[DFT-r2SCAN] bixbyite Y2O3, migration of the N_O–V_O pair, path: the lowest for long-range travel, charge +1 (remark: not checked against measurements): migration barrier = 1.47 eV
[PBE0-D3(BJ)/SMD//B3LYP-D4 with no outer waters] aqueous conversion of [MoO2(H2PO4)(OH)(H2O)2] (distorted octahedral, singlet, ligand bound by 1 phosphoryl O, protonated at phosphoryl O ×2) to [MoO2(H2PO4)(OH)(H2O)] (trigonal bipyramidal, singlet, ligand bound by 1 phosphoryl O, protonated at phosphoryl O ×2), balanced by liquid water; ligand, in any protonation state: phosphate (remark: not checked against measurements): standard Gibbs energy change at 25 °C = -2.7 kJ/mol
[DFT-r2SCAN] Al in place of Ir at the IrAl(110) / TaN(0001) (WC-type, Ta-terminated) coincidence interface, most stable site, one antisite atom per 1.14 nm², matched at 9:16 surface cells, rotated by 5.9°, TaN strained by -0.4% and -4.2% (remark: an idealized interface, with no sites tried inside the TaN): shortest Al-Al distance from the antisite atom = 2.58 Å, shortest Al-Ta distance from the antisite atom = 2.68 Å, shortest Al-Ir distance from the antisite atom = 2.92 Å, Voronoi volume of the Al antisite atom = 14.9 Å³
[PBE0-D3(BJ)] the gas-phase reaction AsEt3 + HF → AsEt2F + C2H6 (remark: not checked against measurements; the barrier from the reactants' complex may be much higher): activation enthalpy at 298 K (one step, from separated reactants) = 190.5 kJ/mol, activation entropy at 298 K and 1 bar (one step, from separated reactants) = -139 J/(mol K)
[transition-state theory on PBE0-D3(BJ)] gas-phase reaction TeH(OH) → Te + H2O (remark: not checked against measurements; the products need a change of spin): log10 of the high-pressure rate constant in s⁻¹ (200 °C) = -5.5, log10 of the high-pressure rate constant in s⁻¹ (300 °C) = -2.2, log10 of the high-pressure rate constant in s⁻¹ (400 °C) = 0.1
[ωB97M-V/SMD//B3LYP-D4] aqueous cleavage of the Si-Si bond of SiH(NH2)2-SiH3 (a cluster model of silicon-rich nitride) by HF2⁻, 3 further explicit waters, etchant at 1 mol/L, associative path (remark: this method missed its lab check): electronic energy of the third intermediate relative to the separated reactants (with the bond broken and a new group on the center) = -100.5 kJ/mol, electronic energy of the fourth transition state relative to the separated reactants (H transfer) = -64.7 kJ/mol, electronic energy of the product complex relative to the separated reactants = -204.4 kJ/mol
[r2SCAN-D4//ωB97X-D3(BJ)] gas-phase ion-pair formation e⁻ + Si(NMe2)(OEt) → Si(OEt)⁺ + NMe2⁻ + e⁻ (remark: not checked against measurements): thermochemical threshold energy at 0 K = 9.56 eV
[rev-vdW-DF2] 2,2,6,6-tetramethyl-3,5-heptanedione (enol) adsorbed on bare W(110), coverage 0.67 per nm², intact (remark: the same calculation in r2SCAN+rVV10 missed its lab check): adsorption energy (negative if bound) = -2.73 eV
[optB88-vdW//r2SCAN+rVV10] clean Mo(110), reaction HfCl4 → HfCl3* + Cl* at a full inhibitor layer of ethanol (bound by EtOH → C2H5O* + ½ H2; 5.9 per nm²), less one molecule per cell,, 1.54 nm² cell (remark: not checked against measurements; the inhibitors move aside, over an unknown barrier; the reference layer relaxed to a lower form): reaction energy (from the separated reactants to the adsorbed products) = -0.43 eV
[PBE0-D3(BJ)//ωB97X-D3(BJ)] gas-phase dissociation WCp(CO)2(NO) → W(CO)2(NO) + Cp (remark: not checked against measurements): bond dissociation energy at 0 K = 5.62 eV
[r2SCAN+SOC] Lu2ReC2 [Pnma], r2SCAN structure, axes b < a < c: ballistic conductance per area (across the (111) plane) = 0.302 ×10¹⁵ S/m²
[harmonic transition-state theory on RPBE//rev-vdW-DF2] the reaction H2O* → OH* + H* on Si-terminated CoSi2(111) precovered with 10.8 O per nm², 1.12 nm² cell (remark: the layer has a lower arrangement that the search missed; the barrier may be too high, as the path starts above the reactants' lowest state; the surface itself rearranges; counts from the reactant's rearranged layer; the top may be too high, as its layer is in a higher form than the reactant's; may include a further rebuilding of the surface; may be too fast, as any rise to the separated fragments isn't counted): log10 of the reaction probability per collision from the gas (300 °C, if the layer doesn't block it) = -14.4
[r2SCAN on r2SCAN+rVV10 geometries] bare (010) surface of NiSi (space group Pnma, b < a and b < c), Cl atom (bonded to Si of the surface) of reacted MoOCl4 (split into Cl3MoO (on Ni and Si) and Cl (on Si)), coverage 0.89 per nm² (remark: the thin slab distorts; the surface is metastable, as it has a lower form; other products may be lower): Bader charge of Cl (ground state) = -0.74 e, Bader charge of Cl (with the core hole, counting its charge) = -0.07 e, adsorbate's gain of Bader electrons with the core hole (which overstates the charge transfer) = 0.48
[B2GP-PLYP-D3(BJ)//ωB97X-D3(BJ)] gas-phase ion-pair formation e⁻ + CH3CF=CH2 → CH2=CF⁻ + CH3⁺ + e⁻, parent molecule: 2-fluoropropene (remark: not checked against measurements): thermochemical threshold energy at 0 K = 12.80 eV
[HSE06 on r2SCAN geometries] amorphous InGaZnO4 with a low mass density of 5.24 g cm⁻³, O atom (bonded to 2 In and 1 Zn; 3.50 Å from the defect) at interstitial H (charge +1; as a hydroxyl; nearest metals Ga at 2.3 Å, Zn at 2.6 Å, Zn at 2.8 Å, Ga at 3.3 Å and In at 3.5 Å) (remark: such values missed their lab check; a learned potential made the glass): quadrupole coupling C_Q of ¹⁷O = 5.37 MHz
[HSE06 on r2SCAN+rVV10 geometries] sphalerite-type Al0.75Sc0.25N with In occupying 8.33% of the cation sublattice, stress-free, one quasi-random Al32Sc12In4N48 cell (remark: this method missed its lab check): computed band gap (counting any defect levels) = 4.1 eV
[DFT-r2SCAN] V at the coincidence interface of Cu(111) with β-Si3N4(0001), one solute atom per 0.50 nm², matched at 9:1 surface cells, rotated by 0°, Si3N4 strained by -0.3% and -0.3% (remark: this method missed its lab check; an idealized interface, with no sites tried inside the Si3N4; the fracture surfaces are metastable; the conductor would break within itself first): Rice-Wang change in the work of separation per solute atom (negative if embrittling) (solute on the Cu fracture surface) = 0.76 eV, change in the work of separation per area (solute on the Cu fracture surface) = 0.24 J/m²
[r2SCAN ΔSCF] amorphous InGaZnO_x (In/Ga/Zn molar ratio 2/1/2), Ga atom (with a share of the trapped electrons; neighbours O at 1.86, 1.90, 1.91 and 1.99 Å; nearest metal In at 2.65 Å; 2.7 Å from the defect) at interstitial H (charge -1; as a hydroxyl; nearest metals Zn at 2.3 Å, In at 2.5 Å, Zn at 2.5 Å, In at 2.6 Å and Ga at 2.7 Å) (remark: not checked against measurements; a learned potential made the glass; it may ionize in a larger cell; metals trap two of the electrons, and in HSE06 such forms are almost never as stable as charge +1; includes a lasting rearrangement of the glass; without the cell's charged background, about 0.2 eV higher per unit of positive charge): core-level Ga 2p binding-energy shift (relative to its element's mean in the defect-free film) = -0.74 eV
[r2SCAN+rVV10] Mo(C6H6)2 adsorbed on TiN(111) with a full monolayer of NH at the next N lattice sites, coverage 1.08 per nm², intact (remark: not checked against measurements; an idealized termination): adsorption energy (negative if bound) = -0.66 eV
[RPBE ΔSCF on r2SCAN+rVV10 geometries] clean Ir(111), surface Ir atom (bonded to 9 Ir, and to In of the adsorbate; level with the adsorbate-free surface's top heavy atom; one of 3 alike) beside reacted InCl3 (split into Cl2In (on Ir) and Cl (on Ir)), coverage 0.98 per nm² (remark: its lab check passed, but had no case like this; other products may be lower): core-level Ir 4f7/2 binding energy (from the Fermi level, calibrated to one measured line) = 60.32 eV, core-level Ir 4f7/2 binding-energy shift (relative to the substrate's own line) = -0.48 eV
[RPBE on r2SCAN+rVV10 geometries] one Ta atom on a free-standing octahedral (1T) TiS2 monolayer missing one S atom from the upper face and a nearest S atom from the lower face (remark: not checked against measurements; the empty opening is metastable; assumes that the spin changes freely; a lower state that displaces an atom of the sheet isn't counted): barrier to pass through the sheet from its deepest site = 2.00 eV
[HSE06 on r2SCAN geometries] 4H-SiC (P63mc) with Te on 2.78% of the Si sites (1.3×10²¹ cm⁻³), periodic array of neutral dopants, site beside 4 C (quasi-cubic), at the undoped r2SCAN lattice, site symmetry m, no spin-orbit coupling (remark: not checked against measurements; another form is close in energy, and other methods may prefer it; the conduction band edge is ill-defined): shift on doping of the lowest level into which the conduction band edge splits = -1.129 eV, spectral weight of the lowest level into which the conduction band edge splits = 32 %, shift on doping of the second-lowest level into which the conduction band edge splits = -0.109 eV, spectral weight of the second-lowest level into which the conduction band edge splits = 9 %, shift on doping of the third-lowest level into which the conduction band edge splits = 0.222 eV, spectral weight of the third-lowest level into which the conduction band edge splits = 54 %
[DFT-r2SCAN] α-cristobalite SiO2(101) with 4.9 OCH3 per nm², recoil ejection of H from the surface, kick along the outward normal to the H atom, which has 1 H-C bond to the surface and is outermost, 1.63 nm² cell at 0 K: length of its H-C bond to the surface (before the kick) = 1.09 Å, Bader charge of the kicked H (before the kick) = 0.06 e, mean Bader charge of the C bonded to it (before the kick) = 0.38 e
[r2SCAN+rVV10] free-standing pristine monolayer 1H-MoSe2, in a periodic sheet of 81 atoms: net spin moment = 0.00 μB, radius of the widest straight channel through the sheet (to the nuclei) = 1.91 Å
[DFT-r2SCAN] amorphous InGaZnO_x (In/Ga/Zn molar ratio 2/2/1), In atom (bonded to 5 O at 2.04 to 2.19 Å), defect-free, quenched sample 7 (remark: such values missed their lab check, which had only other elements; a learned potential made the glass; the sign means little, as η is near 1): quadrupole coupling C_Q of ¹¹⁵In = -297 MHz, field-gradient asymmetry η = 0.96
[DFT-PBEsol] Sm-substituted m-phase HfO2 (P21/c) with a Sm cation fraction of 12.5% and a compensating O-vacancy fraction of 3.12%, stress-free, one quasi-random Hf28Sm4O62 cell: mean static permittivity (at fixed strain) = 18.4, lowest principal static permittivity (at fixed strain) = 15.8, middle principal static permittivity (at fixed strain) = 18.9, highest principal static permittivity (at fixed strain) = 20.6
[PBEsol ΔSCF on r2SCAN+rVV10 geometries] clean RuAl(110) slab, surface Al atom (bonded to 6 Ru and 2 Al, and to Si of the adsorbate; 0.2 Å above the adsorbate-free surface's top heavy atom) beside reacted SiH3(NiPr2) (split into C6H15NSi (on Al and Ru) and 2 × H (on Ru)), coverage 1.00 per nm² (remark: its lab check passed, but had no case like this; its calibration, in a metal, may not carry over; other products may be lower): core-level Al 2p3/2 binding energy (from the Fermi level, calibrated to one measured line) = 72.34 eV
[ωB97M-V/SMD//B3LYP-D4] first intermediate in the aqueous cleavage of the Ge-H bond of Ge(GeH3)F2-H (a cluster model of germanium) by HF2⁻, 3 further explicit waters, etchant at 1 mol/L, associative path; at this point: adduct: Ge-H Wiberg bond order (bond to the leaving group) = 0.91, intrinsic atomic orbital charge on the central Ge = 1.14 e, intrinsic atomic orbital charge on the leaving H = -0.11 e
[optB86b-vdW on r2SCAN geometries] Re [P6_3/mmc], tungsten diffusing by the vacancy mechanism, on Re's site, paired with a vacancy of Re (remark: the same calculation in r2SCAN missed its lab check on differences between solutes): activation energy of diffusion with equilibrium vacancies = 4.96 eV, activation energy of diffusion at a fixed vacancy concentration = 1.62 eV
[DFT-r2SCAN] amorphous InGaZnO_x (In/Ga/Zn molar ratio 1/1/2), Zn atom (bonded to 4 O; 2.94 Å from the defect) at an O vacancy holding one H (charge +1; as H on metal; the missing O was bonded to 1 In and 2 Zn; nearest metals Zn at 1.8 Å, In at 2.0 Å, Zn at 2.8 Å, Zn at 2.9 Å and Zn at 3.0 Å) (remark: such values missed their lab check; a learned potential made the glass): quadrupole coupling C_Q of ⁶⁷Zn = -20.1 MHz, field-gradient asymmetry η = 0.44
[PBE0-D3(BJ)/SMD//B3LYP-D4] aqueous SiCl(OH)2-Cl + H2O reaction (Si-Cl cleavage), 3 further explicit waters, in pure water, associative path (remark: this method missed its lab check): Gibbs energy barrier at 25 °C (largest rise from the reactants or any minimum reached first) = 40.1 kJ/mol, log10 of the Eyring rate per bond in s⁻¹ (25 °C, in pure water) = 5.8
[binary-encounter-Bethe (BEB) theory on Hartree-Fock orbitals with an ωB97M-V threshold] gaseous PbBr2, name: lead dibromide (remark: not checked against measurements; too low, as an outer core shell is left out): total electron-impact ionization cross section at 10 eV = 0.0488 Å², total electron-impact ionization cross section at 12 eV = 0.932 Å², total electron-impact ionization cross section at 15 eV = 3.44 Å², total electron-impact ionization cross section at 20 eV = 6.73 Å², total electron-impact ionization cross section at 30 eV = 10.3 Å², total electron-impact ionization cross section at 50 eV = 12.4 Å²